[DFT (r2SCAN)] rhombohedral GdSc3B4O12 (R32): formation enthalpy = -3.27 eV/atom
[hybrid DFT (HSE06)] triclinic Li2FeCO7P (P-1): calculated energy gap = 3.67 eV